[PBE] ZrCoSi2 (Pmn21) (remark: doubtful: it includes the strain energy of another functional's geometry): heat of formation = -0.64 eV/atom
[PBEsol] L12 Pt3Mn (Pm-3m), spins alternating (110) planes: net spin moment = 0.00 μB/atom; vs observed: Pt3Mn (Cu3Au type, Pm-3m): saturation moment per atom = 1.03 μB (77 K)
[r2SCAN] ThHf2O6 (C2/c), on the lattice of ThTi2O6: static ε_r = 18.2
[MACE-MPA-0 (machine-learned potential)] VNbO4 (I-4m2), +0.5% biaxial strain in the (001) plane: ΔE vs. the undeformed cell = 0.546 meV atom⁻¹, ⟨σ_∥⟩ (tension positive) = 1.356 GPa